Task: estimate the r²SCAN, against HSE06's band edges result for I on Te's site in Tl2ThTe3 in C2/m.
Answer: depth of the impurity donor level below the bottom of the conduction band 0.34 eV and depth of the defect's deepest level from the nearer band edge 0.34 eV

Q: What does the study of a defect in DD-RSH-CAM (with r²SCAN+rVV10's lattice and size correction) give for a Zn interstitial defect in potassium tin phosphide K2SnP2 in Ibam, No. 72?
A: The DD-RSH-CAM donor transition level below the conduction band minimum is 1.00 eV, the E_A − E_VBM of the defect (DD-RSH-CAM) is 2.17 eV and the DD-RSH-CAM energy separation between the deepest defect level and the nearer of the VBM and CBM is 1.27 eV.

Q: What does hybrid DFT (HSE06) give for stannite copper zinc germanium sulfide in I-42m, No. 121?
A: The calculated minimum vertical gap between the valence and conduction bands is 1.70 eV, the calculated energy gap including spin-orbit interaction is 1.69 eV, the density ρ is 4.32 g/cm³ and the signed distance to the hull of all other phases (positive above) is 6 meV/atom.
When Cu2ZnGeS4 (I-42m) is measured, the band gap is 2.25 eV (stannite, 300 K, direct) and the density is 4.354 g/cm³ (stannite, 300 K, X-ray).

Task: estimate the DD-r²SCANH with spin-orbit coupling result for Ca2 Cl1 Nb1 O4 in Pbcm, No. 57.
Answer: calculated E_gap 7.0 eV

Q: What does a learned potential, on slabs that it relaxed and DFT didn't give for chromium dioxide in Pnma, No. 62?
A: The Wulff-averaged surface energy from slabs optimized by a machine learning interatomic potential without DFT relaxation is 0.85 J/m^2, the relative area of the predominant {hkl} family on the equilibrium crystal shape (ECS), from MLIP-optimized slabs without DFT reoptimization is 26 %, the equilibrium morphology flatness from MLFF-optimised slabs without DFT re-optimisation is 1.2, the equilibrium crystal shape (ECS) elongation from MLFF-relaxed slabs without DFT relaxation is 1.06 and the Wulff shape sphericity (MLIP-relaxed slabs, no DFT relaxation) is 0.95.

Q: What does hybrid DFT (HSE06) give for O32 Pt7 S8 Zn1 in P-1, No. 2?
A: The formation enthalpy is -1.0 eV per atom.

Q: What does DFT (r2SCAN) give for intermetallic Ho2Pd2In (201) in P4/mbm, No. 127?
A: The work function is 3.6 eV.

Q: What does r²SCAN+U give for Ga1 Mn2 O6 Sb1 in R3, No. 146?
A: The G is 61 GPa and the modulus of elasticity is 163 GPa.

Task: estimate the DFT (r2SCAN) result for intermetallic TbMo2Al4 (101) in I4/mmm, No. 139.
Answer: surface energy σ 1.9 J/m^2

Task: estimate the r²SCAN+rVV10 result for intermetallic Ca2Ni2Zn in Immm, No. 71.
Answer: G 31 GPa and modulus of elasticity 81 GPa

Task: estimate the the study of adsorption in BEEF-vdW (on RPBE's structures) result for pentatitanium trisilicide (0001) in P6_3/mcm, No. 193.
Answer: standard deviation of the oxygen adsorption energy over the BEEF-vdW ensemble 0.34 eV

Task: estimate the DFT (r2SCAN) result for Cu6TaNbSe8 in F-43m.
Answer: density ρ 5.88 g/cm³, signed distance to the hull of all other phases (positive above) 0 meV/atom and cohesive energy per atom 4.23 eV per atom

Task: estimate the DFT (r2SCAN) result for NaInTe2 in I4/mcm.
Answer: ε_elec from r2SCAN 8.19

Q: What does r²SCAN, against HSE06's band edges give for Na on Y's site in orthorhombic YF3 in Pnma?
A: The depth of the defect's deepest level from the nearer band edge is 2.86 eV, the defect PL peak position is 4.72 eV and the defect capture barrier E_b (classical) is 2.08 eV.

Task: estimate the DFT (r2SCAN) result for a (100)-oriented surface of silver cadmium gallium telluride AgCdGaTe3 in Cm, No. 8 (remark: may be polar).
Answer: surface energy σ 0.3 J/m^2

Q: What does hybrid DFT (HSE06) give for bismuth oxyselenide in I4/mmm, No. 139?
A: The calculated minimum vertical gap between the valence and conduction bands is 2.19 eV, the density ρ is 9.55 g/cm³ and the signed distance to the hull of all other phases (positive above) is -28 meV/atom.

Task: estimate the DFT (r2SCAN) result for intermetallic Sc3Ni2Al4 in P-6, No. 174.
Answer: formation enthalpy -0.6 eV per atom

Task: estimate the DFT (r2SCAN) result for Cd8 P32 Si16 Ta1 Zn7 in I-4, No. 82.
Answer: density ρ 3.83 g/cm³, signed distance to the hull of all other phases (positive above) 62 meV/atom and cohesive energy per atom 3.58 eV per atom

Q: What does DFT (r2SCAN) give for intermetallic Ho2AuIn3 in P3m1, No. 156?
A: The formation enthalpy is -0.7 eV per atom.

Q: What does DFT (r2SCAN) give for Cu1 La1 S1 Te1 (011) in P2_1/c, No. 14?
A: The surface energy σ is 0.6 J/m^2.

Task: estimate the r²SCAN+rVV10 result for Bi16Ge16RuTe47 in P1 (remark: the magnetic order is undecided).
Answer: total magnetic moment per atom 0.0 Bohr magnetons per atom

Q: What does DFT (r2SCAN) give for Ni3PtSb8 in P2/m?
A: The formation enthalpy is -0.3 eV per atom.

Task: estimate the r²SCAN+rVV10 result for C2 I1 Pr2 in C2/c, No. 15.
Answer: density ρ 6.21 g/cm³, signed distance to the hull of all other phases (positive above) -61 meV/atom and total DOS at the Fermi energy 0.30 per eV per atom

Task: estimate the hybrid DFT (HSE06) result for O1 Pr1 Sb1 Zn1 in P4/nmm, No. 129 (remark: 4f levels left out).
Answer: calculated E_gap 0.8 eV